Simulation summary

DFT (r2SCAN) predicts that orthorhombic ordered BaZr0.5Ti0.5O3 (Pmm2) (ε = +1.5% along [001], all other strain components zero) (remark: doubtful) has a hole mass (harmonic mean over directions) of 1.367 m_e.
DFT (r2SCAN) gives tetragonal ordered ZnS0.6Se0.4 (I-4m2) an elastic constant C33 of 99.26 GPa, an elastic constant C44 of 45.83 GPa, a Poisson's ratio (Hill average) of 0.302, a longitudinal speed of sound in a polycrystal of 5.027 km/s, a transverse speed of sound in a polycrystal of 2.676 km/s and an elastic Debye temperature of 323.8 K.
DFT (r2SCAN) gives orthorhombic ordered Ta0.5Nb0.5Si0.5Ge0.5 (Pmm2) (at 3 gigapascals) a density of states within about 0.2 eV of the Fermi level of 0.333 states/eV per atom.
DFT-PBE predicts that tetragonal MnCuRbN2 (P-4m2) (at 3 gigapascals) has a density of states within about 0.2 eV of the Fermi level of 0.412 states/eV per atom, a spin polarisation near the Fermi level of 78.47 % and a largest spin moment on one atom of 2.589 μB.